* VPd4Si5 in P3m1: HSE06 electronic DOS in a window of about ±0.2 eV centered on the Fermi energy 0.338 states/eV per atom
* La2Ru3CoPb4 in P-4m2: PBEsol electronic DOS in a window of about ±0.2 eV centered on the Fermi energy 0.653 states/eV per atom, Voigt–Reuss–Hill shear modulus 21.63 GPa, Young's modulus (Voigt–Reuss–Hill average) 60.32 GPa, C11 110.2 GPa, C12 89.07 GPa, C13 78.52 GPa
* cubic cobaltous oxide in Fm-3m, +1.6% biaxial strain parallel to (110): LDA (remark: not the ground state) electronic DOS in a window of about ±0.2 eV centered on the Fermi energy 1.892 states/eV per atom, mean magnitude of the group velocity on the Fermi surface 1.684 10⁵ m/s, degree of spin polarisation around EF -65.95 %, maximum site-projected spin moment 2.175 μ_B; vs experimental value: unstrained CoO (rock salt, Fm-3m): ordered moment 3.8 μB (for Co)
* Y4Ir7Pb6 in Im-3m: r2SCAN average volume per atom 21 A^3/atom
* CaMnSb2 in P4/nmm, +3% biaxial (001) strain at constant perpendicular cell length: HSE06 (remark: doubtful: so small a gap may close between the k-points) theoretical band gap Eg 0.0 eV
* In5AsAlP7 in R3m: r2SCAN electronic DOS in a window of about ±0.4 eV centered on the Fermi energy 0.140 states/eV per atom
* Tl2CdPbS4 in P42/mcm: PBEsol formation enthalpy -0.2 eV atom⁻¹
* WMoO6 in P4/mmm: MS2 (remark: doubtful: it includes the strain energy of another functional's geometry) formation enthalpy -2.0 eV atom⁻¹